Computed values

PBEsol run on AlW6SiC4 (#187) finished: density of electronic states g(E) within roughly 0.4 eV on either side of the Fermi level = 0.606 states/eV per atom
PBE run on PdPtCoMn (#25), -0.5% uniaxial strain along [100] finished: density of electronic states g(E) within roughly 0.4 eV on either side of the Fermi level = 1.040 states/eV per atom, maximum local spin moment = 3.609 Bohr magnetons, strain energy = 0.283 meV/atom, axial stress under uniaxial loading (tensile positive) = -1.162 GPa
PBEsol run on Al5C3As (#186) finished: density of electronic states g(E) within roughly 0.4 eV on either side of the Fermi level = 0.106 states/eV per atom
r2SCAN run on Sn2CuAu (#146), +1% biaxial strain in the (0001) plane finished: density of electronic states g(E) within roughly 0.4 eV on either side of the Fermi level = 0.339 states/eV per atom, strain energy = 1.868 meV/atom, mean in-plane stress (negative in compression) = 1.633 GPa
PBE run on spinel Rh2CuSe4, -1% biaxial strain in the (110) plane (remark: doubtful: the average over energy may be far from the value at the Fermi level itself, and can even change the other way) finished: density of electronic states g(E) within roughly 0.4 eV on either side of the Fermi level = 0.439 states/eV per atom
PBE run on Nb3Hf2Ti3Si8 (#25) finished: density of electronic states g(E) within roughly 0.4 eV on either side of the Fermi level = 0.571 states/eV per atom
LDA run on CuNi2Mn (#65), +1% uniaxial strain along [100], other dimensions held (remark: doubtful) finished: density of electronic states g(E) within roughly 0.4 eV on either side of the Fermi level = 0.886 states/eV per atom
LDA run on Ni2CoRu2Si10 (#160), at 12 GPa finished: density of electronic states g(E) within roughly 0.4 eV on either side of the Fermi level = 0.311 states/eV per atom
r2SCAN run on Zn13Fe (#12), +1.6% biaxial strain in the (001) plane finished: density of electronic states g(E) within roughly 0.4 eV on either side of the Fermi level = 0.265 states/eV per atom
PBEsol run on Mo6C5 (#12), +3% uniaxial strain along [100], other dimensions held finished: density of electronic states g(E) within roughly 0.4 eV on either side of the Fermi level = 0.604 states/eV per atom, strain energy = 10.82 meV/atom, axial stress under uniaxial loading (tensile positive) = 10.74 GPa
GFN1-xTB (tight binding) run on Pt3Zr2S2Se8 (#164), +3.6% uniaxial strain along [11-20] (remark: doubtful: it relaxed to a cell whose proportions differ from the given one's by over 8%) finished: density of electronic states g(E) within roughly 0.4 eV on either side of the Fermi level = 0.613 states/eV per atom, strain energy = 4.042 meV/atom, axial stress under uniaxial loading (tensile positive) = 2.114 GPa
PBEsol run on Pt4MoZrSi6 (#6), -0.75% uniaxial strain along [001] finished: density of electronic states g(E) within roughly 0.4 eV on either side of the Fermi level = 0.282 states/eV per atom, strain energy = 0.569 meV/atom, axial stress under uniaxial loading (tensile positive) = -1.609 GPa
WC run on Hg3Pb3STe5 (#47), on the lattice of Pb3Sn3STe5 (remark: doubtful) finished: density of electronic states g(E) within roughly 0.4 eV on either side of the Fermi level = 0.319 states/eV per atom
PW91 run on Ir3RuO8 (#148), +3% biaxial strain in the (11-20) plane (remark: doubtful) finished: density of electronic states g(E) within roughly 0.4 eV on either side of the Fermi level = 0.629 states/eV per atom
PBE run on NbHf3O8 (#121), -1% uniaxial strain along [001] (remark: doubtful: the average over energy may be far from the value at the Fermi level itself, and can even change the other way) finished: density of electronic states g(E) within roughly 0.4 eV on either side of the Fermi level = 0.340 states/eV per atom
PBEsol run on Al8C3Sn3 (#12) (remark: doubtful: the k-mesh, or the interpolation on it, may be too coarse) finished: density of electronic states g(E) within roughly 0.4 eV on either side of the Fermi level = 0.259 states/eV per atom
PBE run on InCuAg2 (#156) finished: density of electronic states g(E) within roughly 0.4 eV on either side of the Fermi level = 0.297 states/eV per atom
LDA run on Mn2SiO4 (Fd-3m) (remark: not the ground state; doubtful) finished: density of electronic states g(E) within roughly 0.4 eV on either side of the Fermi level = 0.345 states/eV per atom, spin polarisation in the vicinity of the Fermi level = 48.08 %
r2SCAN run on Al12CuAgIr2 (#156), at 15 GPa finished: density of electronic states g(E) within roughly 0.4 eV on either side of the Fermi level = 0.288 states/eV per atom
LDA run on CoAl (R-3m), spins ferromagnetic finished: density of electronic states g(E) within roughly 0.4 eV on either side of the Fermi level = 1.000 states/eV per atom, spin polarisation in the vicinity of the Fermi level = -27.39 %, maximum local spin moment = 0.597 Bohr magnetons
GFN1-xTB (tight binding) run on MoW2NbSe8 (#25), -0.75% biaxial strain in the (010) plane finished: density of electronic states g(E) within roughly 0.4 eV on either side of the Fermi level = 0.308 states/eV per atom, strain energy = 1.095 meV/atom, mean in-plane stress (negative in compression) = -1.282 GPa
RPBE run on TiTaC2 (R-3m) finished: density of electronic states g(E) within roughly 0.4 eV on either side of the Fermi level = 0.288 states/eV per atom
rSCAN run on AlHf4N3 (#194), +1% biaxial strain in the (0001) plane finished: density of electronic states g(E) within roughly 0.4 eV on either side of the Fermi level = 0.216 states/eV per atom
r2SCAN run on Zn17La2 (#166), +2.25% uniaxial strain along [1-100] finished: density of electronic states g(E) within roughly 0.4 eV on either side of the Fermi level = 0.252 states/eV per atom